Computed values

Task: estimate the r2SCAN+rVV10 result for a (001)-oriented ferroelectric PbZr$_{0.5}$Ti$_{0.5}$O$_{3}$ film (P4mm) sandwiched between short-circuited nickel-terminated NiAl(001) electrodes (16 cation planes thick, ending in (Zr,Ti)O2 below and PbO above, ordered alloy, CsCl-type NiAl strained to fit the film, abrupt single-domain model, polarized away from the top interface) (remark: not checked against measurements; carriers spilled into the film in r2SCAN+rVV10, so barriers and fields reflect a pinned band edge, not the interface).
Answer: ratio of the out-of-plane polarization in the middle of the film to that of the bulk 81 %